Calculations on a surface Ga atom (bonded to 3 O, and to Cl of the adsorbate; 0.2 Å below the adsorbate-free surface's top heavy atom) beside reacted AlMe2Cl (split into CH3AlCl (on Ga and O) and CH3 (on Ga)) on bare β-Ga2O3(010) (coverage 0.73 per nm²) with r2SCAN ΔSCF on r2SCAN+rVV10 geometries (remark: its lab check passed, but had no case like this; the surface is metastable, as it has a lower form; other products may be lower) yield a Ga 2p3/2 relative binding energy (substrate line set to zero) of 0.14 eV, an initial-state part of BE(Ga 2p3/2) − BE(substrate Ga 2p3/2) of 0.22 eV and a ΔBE_final(Ga 2p3/2) vs. substrate peak of -0.08 eV.
Calculations on a surface Ga atom (bonded to 3 As, and to O of the adsorbate; 0.6 Å below the adsorbate-free surface's top heavy atom) beside intact adsorbed H2O on pristine In0.5Ga0.5As(110) (at a coverage of 0.69/nm²) with HSE06 ΔSCF on r2SCAN+rVV10 geometries (remark: its lab check passed, but had no case like this; the alloy is an ordered stand-in) yield a Ga 2p3/2 relative binding energy (substrate line set to zero) of 0.18 eV.
Calculations on a Ga atom (bonded to 3 C, and to O of the surface) of intact adsorbed GaEt3 on pristine MgO(100) (at a coverage of 0.71/nm²) with HSE06 ΔSCF on r2SCAN+rVV10 geometries (remark: not checked against measurements) yield a Ga 2p3/2 core-level binding-energy shift relative to Ga bonded to 3 C in gaseous GaEt3 of -2.12 eV.
With r2SCAN ΔSCF on r2SCAN+rVV10 geometries, we obtain for a Ga atom (in C2H6Ga; bonded to 2 C, and to 2 O of the surface) of the adsorbed product of the step O-H* + GaMe3 → O-GaMe2* + CH4 on Si(100)-(2×1) with every dimer capped by one OH and one H, the OH groups aligned on one side of the row (at a coverage of 0.85/nm²) (remark: not checked against measurements; the surface is metastable, as it has a lower form; the product may have lower forms) a Ga 2p3/2 core-level shift with respect to Ga bound to 3 C in gaseous Ga(CH3)3 of -1.30 eV, a ΔE_IS(Ga 2p3/2) relative to Ga bonded to 3 C in gaseous GaMe3 of -0.06 eV and a gallium 2p3/2 core-level shift, final-state component, relative to Ga bonded to 3 C in gaseous trimethylgallium (TMGa) of -1.24 eV.
Calculations on a Ga atom (bonded to 3 C, and to O of the surface) of intact adsorbed Ga(iPr)3 on (101) surface of α-cristobalite SiO2 with a single-silanol density of 4.9 nm⁻² (at a coverage of 0.61/nm²) with HSE06 ΔSCF on r2SCAN+rVV10 geometries (remark: not checked against measurements) yield a core-level Ga 2p3/2 binding-energy shift (relative to Ga bonded to 3 C in gaseous Ga(iPr)3) of -1.15 eV.